Within HSE06, a complex of a vanadium-on-Si substitution and antisite C on the Si sublattice in 4H-CSi (4H polytype, charge -1, spin 1, on the quasi-cubic site of Si and the quasi-cubic site of Si, about C1 symmetry, nucleus: Si with 4 C at 1.85 to 1.91 Å, 3.17 Å from the atom with the most spin) (remark: the isotropic part lacks core polarization) is found to have a ²⁹Si isotropic hyperfine coupling constant of -14.2 MHz and a ²⁹Si anisotropic HFCC A_aniso (A∥ = A_iso + 2A_aniso) of -0.81 MHz.
A kink in the step along [1-11] on the (110) surface of Ta (Im-3m) (unreconstructed, from the vicinal (13 11 -4) and (11 7 -2) surfaces with kinks 9.5 and 7.6 Å apart and terraces 9.6 and 9.0 Å wide, mean of its two sorts of kink) was studied in PBEsol (remark: the same calculation in r2SCAN+rVV10 missed its lab check; not converged with the slab's thickness or the k-mesh), where its formation energy per kink equals 147 meV, its average thermal kink spacing estimated at 25 °C for non-interacting kinks equals 43 nm, its average thermal kink spacing estimated at 200 °C for non-interacting kinks equals 5.5 nm and its average thermal kink spacing estimated at 400 °C for non-interacting kinks equals 2.1 nm.
The reaction O-TaCl4* + H2O → O-TaCl3(OH)* + HCl (co-reactant's ligand exchange; following O-H* + TaCl5 → O-TaCl4* + HCl; the grafted Ta is bonded to two O of the surface) on hydroxylated HfO2(-111) of the monoclinic phase, with 2.3 terminal and 2.3 bridging OH groups per nm² (lateral cell size 1.31 nm²) was studied in r²SCAN+rVV10 (remark: this method missed its lab check on barriers; a higher saddle may lie on the way; the barrier may be largely the molecule's release from another site; the products lie above the transition state; the reference surface relaxed to a lower form; the saddle covers only part of the step; the surface rearranged as it relaxed), where its barrier height ΔE‡ referenced to the adsorbed reactant state equals 1.19 eV, its E_TS relative to the separated reactants equals -0.31 eV and its maximum rise in energy from any state to a later one on the full reaction and desorption profile equals 1.61 eV.
An O atom (neighbours Ga at 1.83 Å (which has 4 O), Zn at 1.95 Å (4 O), Zn at 1.95 Å (4 O)) in amorphous indium gallium zinc oxide with an atomic ratio of In:Ga:Zn = 1:3:2 (pristine, quenched model 5, 1 eV broadening, energies calibrated against the measured ZnO peak) was studied in LAK with a full core hole on r²SCAN geometries (remark: not checked against measurements; a learned potential made the glass), where its O K-edge absorption cross section at the 1st of 3 peaks equals 0.97 Mb, its oxygen K-edge photoabsorption cross section at peak 2 of 3 equals 0.93 Mb and its peak absorption cross section σ_peak at the oxygen K edge (3rd peak out of 3) equals 0.48 Mb.
interstitial O near the interface of monoclinic HfO2(001) on amorphous SiO2 (0.3 Å into the monoclinic HfO2 from interface 2, bonded to 2 Si at charge +2, bonded to 2 Si at charge -2) was studied in HSE06 (remark: one site in one model; the defect moves or rebonds away from this site; its depth differs with its charge; this method missed its lab check), where its E_t − E_v (+1/0), a-SiO2 equals 2.08 eV and its energy from the +1/0 transition level up to the amorphous SiO2 CBM equals 5.39 eV.
Within HSE06, Na on Ga's site in zinc-blende GaAs (F-43m) (net spin 1 μB at charge -1 and 0 μB at charge -2) (remark: such energies were too low in their lab check) is found to have a vertical transition energy for radiative electron capture, initial charge state -1 of 0.58 eV and a vertical valence-band-to-defect transition energy, initial charge -1 of 0.77 eV.
Within HSE06 ΔSCF on r²SCAN+rVV10 geometries, an N atom (in C8H19N2OW; bonded to C and W) of the adsorbed product of the step O-W(NtBu)2(NMe2)* + H2O → O-W(NtBu)2(OH)* + HNMe2 (earlier: W(NtBu)2(NMe2)2 binds at O-H and loses NMe2 as HNMe2) on amorphous InGaZnO4 with 6.9 OH per nm² (coverage 0.86 per nm²) (remark: not checked against measurements; one small patch, and a learned potential made the glass; the surface is metastable, as it has a lower form; the product may have lower forms) is found to have a core-level N 1s binding-energy shift (relative to N bonded to C and W in gaseous W(NtBu)2(NMe2)2) of 0.43 eV.
the aqueous oxidation of the Si-Ge bond of Si(GeH3)(OH)2-GeH3 (a cluster model of SiGe) by H2O2 (2 further explicit waters, etchant at 1 mol/L, an alternative to the lowest path found, one-step oxidation) was studied in ωB97M-V/C-PCM//B3LYP-D4 (remark: this method missed its lab check; ωB97M-V's barriers for Ge and SiGe are far above those from measured etch rates), where its free energy of activation ΔG_act (25 °C, max. rise from reactants or any prior minimum) equals 111.2 kJ/mol.
Within harmonic transition-state theory on RPBE//rev-vdW-DF2, the bond-breaking step (CH3)2NNH2* → N(CH3)2* + NH2* on Ru(0001) with a pre-adsorbed (Cp) layer of 1.9 nm⁻² (lateral cell area: 1.59 nm²) (remark: any barrier to entering the layer is left out; may be too fast, as any rise to the separated fragments isn't counted) is found to have a log10 of the reactive sticking coefficient at 300 °C, neglecting site blocking by the layer of -10.6.
Within r²SCAN on r²SCAN+rVV10 geometries, a surface N atom (bonded to 3 Ga, and to Si of the adsorbate; 0.2 Å above the adsorbate-free surface's top heavy atom) beside reacted SiHCl3 (split into Cl2HSi (on Ga and N) and Cl (on Ga)) on bare GaN(10-10) surface (adsorption density 1.01 nm⁻²) (remark: other products may be lower) is found to have a net Bader charge of the nitrogen atom in the ground state of -1.88 e and a final-state partial charge on N from Bader analysis, including the charge of the core hole of -1.51 e.
Within PBEsol on HSE06 geometries, a Ge-on-La substitution (Ge(La)) in A-type La2O3 (charge 0, spin 1/2, about C3v symmetry, nucleus: La with 7 O at 2.39 to 2.74 Å, 5.78 Å from the atom with the most spin, mean of 3 alike) (remark: this charge is never the stable one) is found to have a Voronoi atomic spin population ρ of 0.001 electrons.
The recoil ejection of Br from the surface of (110) surface of molybdenum, initially bare, with 7.2 bromine atoms added per square nanometer (single trajectory, topmost Br bonded to 3 Mo atoms of the slab and given 3.983 eV of kinetic energy along the outward normal, 0.84 nm² supercell, T = 0 K) was studied in r²SCAN molecular dynamics (remark: the fragment may still share charge with the slab where its flight was stopped), where its bromine height increase Δh at 17.1 fs equals 0.52 Å, its bromine height increase Δh at 37.1 fs equals 1.05 Å, its bromine height increase Δh at 60.4 fs equals 1.58 Å, its bromine height increase Δh at 82.91 fs equals 2.02 Å, its bromine height increase Δh at 114.22 fs equals 2.55 Å and its bromine height increase Δh at 149.69 fs equals 3.07 Å.
Within ωB97X-D3(BJ), the gas-phase reaction Hf(CH3O)(MeCp)2(CH3) + HOSiH2OSiH2OH → Hf(OSiH2OSiH2OH)(CH3O)(MeCp)(CH3) + MeCpH (path: direct proton transfer from the second OH; second reactant: a molecular model of a pair of neighbouring silanols; surface modeled: silica; MeCpH: 1-methylcyclopentadiene) is found to have an entropy of the singlet transition state for step 2 of 2 relative to the separated reactants at 298 K and 1 bar of -204.7 J/(mol K) and a ΔZPE‡ relative to separated reactants (singlet path, step 2 of 2) of -6.5 kJ/mol.
Within RPBE//rev-vdW-DF2, the reaction TaF5* → TaF4* + F* on Si-terminated TaSi2(10-12) precovered with 15.7 Si per nm² (1.53 nm² cell) (remark: the surface itself rearranges; the layer rearranges into a lower form than its reference; the layer has a lower arrangement that the search missed; the layer is metastable) is found to have a reverse activation energy relative to the separately adsorbed products of 0.27 eV.
the dissociation of adsorbed Ni(CO)2 into adsorbed Ni(CO) and CO on the Al-terminated NiAl(100) surface was studied in rev-vdW-DF2, where its Ni-C separation at the saddle point for the dissociating bond equals 2.69 Å, its absolute value of the transition-state imaginary frequency, frozen slab equals 104 cm^-1, its net atomic Bader charges summed over the adsorbate in the transition state equals -2.25 e and its zero-point vibrational energy correction to the forward reaction barrier equals -0.04 eV.
Within RPBE//rev-vdW-DF2, Al(CH3)3Cl* + Cu* → Al(CH3)2Cl* + Cu(CH3)* on θ-CuAl2(101) with mixed Al/Cu termination (remark: this method puts whole depositions too far uphill) is found to have an energy change of the surface reaction, each species adsorbed on its own of -0.29 eV.
Within r²SCAN, an In atom (bonded to 5 O; 2.83 Å from the defect) at an O vacancy (charge +2; the missing O was bonded to 2 In and 1 Ga; nearest metals Ga at 1.9 Å, In at 2.5 Å, In at 2.8 Å, In at 3.2 Å and In at 3.6 Å) in amorphous In-Ga-O with In:Ga = 2:1 (remark: not checked against measurements; a learned potential made the glass; includes a lasting rearrangement of the glass; without the cell's charged background, about 0.2 eV higher per unit of positive charge; with the core hole its sign may differ) is found to have an initial-state In 1s binding energy relative to the average for indium in the defect-free film of 0.13 eV and an initial-state indium 1s core-electron binding energy minus that of the same atom without the defect of 0.00 eV.
Within r²SCAN, an O atom (bonded to 4 In; 3.61 Å from the defect) at interstitial H (charge -1; as a hydroxyl; nearest metals Ga at 2.5 Å, In at 2.7 Å, In at 2.9 Å, In at 2.9 Å and In at 2.9 Å) in amorphous In-Ga-Zn oxide (In:Ga:Zn = 10:1:1) (remark: not checked against measurements; a learned potential made the glass; metals trap two of the electrons, and in HSE06 such forms are almost never as stable as charge +1; without the cell's charged background, about 0.2 eV higher per unit of positive charge; with the core hole its sign may differ) is found to have an initial-state O 1s binding energy relative to the average for oxygen in the defect-free film of -0.06 eV and an initial-state oxygen 1s core-electron binding energy minus that of the same atom without the defect of -0.01 eV.
the reaction Ru(EtCp)2* → Ru(cyclo[C(CHCH3)CHCHCHCH])(EtCp)* + H* on Al-terminated RuAl(100) precovered with 1.9 CH3CH(CH2)CH3 per nm² (lateral cell area: 1.61 nm²) was studied in RPBE//rev-vdW-DF2 (remark: the reactant is unbound in this method, so this means little), where its intrinsic activation energy of the surface step, from the adsorbed reactant equals 1.50 eV.
Within r²SCAN, the recoil ejection of Br from the surface of initially clean Ge(100)-p(2×2) (asymmetric dimers) with 0.8 HBr/nm² added (topmost Br, bonded to 1 surface Ge atom, initial velocity along the outward normal, 1.28 nm² supercell, T = 0 K) (remark: on a coarse k-mesh that may miss the band edges) is found to have a calculated slab E_g before the momentum kick of 0.59 eV.
The band of the bend of CH bonded to two C and Hf (mixed with the C-C stretch of CH bonded to two C and Hf; the 2nd highest in wavenumber of 6 such; 3 modes per cell) at the reacting site after the step Si-H* + Hf(MeCp)2Me(OMe) → Si-Hf(MeCp)2(OMe)* + CH4 on Si(100)-(2×1):H with one H bonded to each Si of every dimer (A_cell = 1.2 nm²) was studied in PBEsol (remark: the product may have lower forms), where its intensity-weighted band centre (harmonic) equals 1208 cm^-1.
the second intermediate species formed when an aqueous OH⁻ ion breaks the silicon–oxygen bond of the SiO2 model compound Si(OH)2F-OSiH3 (6 further explicit waters, etchant at 1 mol/L, associative path; at this point: adduct) was studied in ωB97M-V/SMD//B3LYP-D4, where its Wiberg bond order between the central Si and the leaving O equals 0.67, its IAO charge on the central Si atom equals 1.90 e and its IAO-derived partial atomic charge on the O being displaced equals -1.03 e.
Within harmonic transition-state theory on RPBE//rev-vdW-DF2, the elementary step Ta(CH3O)4(NH2)* → Ta(CH3O)4(NH)* + H* on the N-terminated (10-11) surface of ε-phase TaN is found to have a base-10 logarithm of the per-site reverse rate constant in s⁻¹ at 300 °C and unit coverages of -0.2.
A Se-on-O substitution (Se(O)) in wurtzite OZn (P6_3mc, no. 186) (spin magnetic moments of 0 and 1 μB in charge states +2 and +1, respectively) was studied in HISS (remark: from an extrapolated curve; such values missed their lab check), where its relaxation energy in charge state +2, from the equilibrium geometry of charge state +1 equals 1.78 eV and its relaxation energy in charge state +1, from the equilibrium geometry of charge state +2 equals 2.77 eV.
the gas-phase reaction Mo(CO)5 + SiH(OSiH3)3 → MoH(Si(OSiH3)3)(CO)5 (second reactant: a molecular model of a hydride; surface modeled: silica) was studied in ωB97X-D3(BJ), where its Hirshfeld charge of Mo in the first reactant equals 0.27 e, its reacting H-Si bond distance in reactant 2 equals 1.47 Å and its Mayer bond index for the H-Si bond that reacts in the second reactant equals 0.97.
A Ta–Al defect pair (Ta(Zr)–Al(Zr)) in monoclinic O2Zr (charge -1, spin 1/2, about C1 symmetry, nucleus: O with 1 Al at 2.08 Å, 2 Zr at 2.15 to 2.46 Å and 1 Ta at 2.23 Å, 2.23 Å from the atom with the most spin) was studied in PBEsol on HSE06 geometries, where its isotropic ¹⁷O hyperfine constant A_iso equals 0.37 MHz, its ¹⁷O dipolar hyperfine coupling T (A∥ = a_iso + 2T) equals -3.33 MHz, its ¹⁷O quadrupolar coupling constant C_Q equals 1.71 MHz and its Voronoi atomic spin population ρ equals 0.029 electrons.
Within rev-vdW-DF2, the reaction Rh(Me-amd)(CO)2* → Rh(Me-amd)(CO)* + CO* on Rh(111) precovered with 11.4 Al per nm² (1.57 nm² cell, Me-amd: N,N'-dimethylacetamidinate) (remark: this method missed its lab check on clean surfaces' barriers; the layer has a lower arrangement that the search missed; the barrier may be far too high, as the path may not begin at the reactant's lowest pose; the surface itself rearranges; the search may have missed a lower arrangement of the layer; only an estimate, as no saddle converged; it binds differently on the clean surface) is found to have an E_TS(covered) − E_TS(clean), both relative to the gas phase of 0.14 eV.
gaseous Si(OMe)3(acac) (name: (acetylacetonato)trimethoxysilane) was studied in ωB97X-D3(BJ), where its ZPE correction equals 6.674 eV.
Within harmonic transition-state theory on r²SCAN+rVV10//rev-vdW-DF2, the reaction SiH3N(CH3)2* → N(CH3)2* + SiH3* on Si-terminated C54-TiSi2(111) precovered with 5.9 I per nm² (1.36 nm² cell) (remark: the same calculation in rev-vdW-DF2 missed its lab check on clean surfaces' barriers; an adsorbed state may be short-lived; the layer has a lower arrangement that the search missed; the surface itself rearranges; may be too fast, as any rise to the separated fragments isn't counted) is found to have a log10 of the forward rate coefficient in s⁻¹ at 200 °C of 3.5, a log10 of the forward rate coefficient in s⁻¹ at 300 °C of 4.6 and a log10 of the forward rate coefficient in s⁻¹ at 400 °C of 5.3.
Within HISS + transition-state theory with r²SCAN prefactors, interstitial hydrogen in amorphous indium gallium zinc oxide (In:Ga:Zn = 3:1:1) (sample mean) (remark: a learned potential made the glass; the activation energy is too high, to judge by measurements) is found to have a log10 of the defect diffusion coefficient in cm²/s for charge state +1 at 100 °C of -18.8.
Within B3LYP-D4/C-PCM, the second transition state in the aqueous cleavage of the Zn-O bond of Zn(OH)(H2O)2-OSn(OH)3 (a cluster model of an oxide of In, Ga, Zn or Sn, such as IGZO or ITO) by oxalic acid (3 further explicit waters, etchant at 1 mol/L, a path on which the metal first binds the new group; at this point: Zn-O forms) is found to have an imaginary frequency magnitude of 39 cm^-1 and an angle between the forming bond and the leaving-group bond of 70 degrees.
Within r²SCAN, a Si–C defect pair (Si(Al)–C(Al)) in alpha-Al2O3 (charge -1, C1 symmetry, local vibrational mode: the 3rd highest of 5) (remark: its lab check passed, but had no case like this) is found to have a harmonic vibrational frequency shift on substituting ³⁰Si for the defect's ²⁸Si of -12.0 cm^-1.